Crystal & Symmetry & Functional & PBEsol Reuss bulk modulus K$_{R}$ at room temperature [GPa] \\
\hline
AlGe$_{3}$Si$_{6}$ & I$\bar{4}$m2 & PBEsol, Reuss's bound at 300 K & 79 \\
La3LuO & Pm-3m & PBEsol, Reuss's bound at 300 K & 58 \\
magnesium rhodium arsenide Mg$_{4}$Rh$_{7}$As$_{6}$ & Im$\bar{3}$m & PBEsol, Reuss's bound at 300 K & 145.1 \\
AgAuZn2 & Fm-3m & PBEsol, Reuss's bound at 300 K & 118 \\